DFT results

formula & system & theory & remark & nearest surface Rh distance from adsorbate Si [Å] & shortest Si_ads–Si_surf distance [Å] & nearest surface Rh distance from adsorbate H [Å] & C–H bond length in the adsorbate [Å] & C–Si bond length in the adsorbate [Å] & length of the longest Si-H bond within the adsorbed species [Å] \\
\hline
SiH2CH3 adsorbed on Si-terminated MnP-type RhSi(011) (axes b < a < c) precovered with 8.8 CH3 per nm² & lateral cell area: 1.58 nm² & rev-vdW-DF2 & the layer rearranges into a lower form than its reference; the search may have missed a lower arrangement of the layer & 2.40 & 2.87 & 1.69 & 1.10 & 1.90 & 1.67 \\